Calculated properties

At the r2SCAN+rVV10 level, the band of the N-H stretch of weakly hydrogen-bonded NH bonded to two Si (3 modes per cell) at the reacting site before the step N-H* + HfCl4 → N-HfCl3* + HCl on β-Si₃N₄(0001) surface terminated with 6.0 NH₂ and 6.0 NH per nm² (lateral cell size 1.5 nm²) (remark: such values missed their lab check in r2SCAN+rVV10; rough for a hydrogen-bonded group) shows an anharmonic wavenumber (Morse estimate) of 3221 cm-1.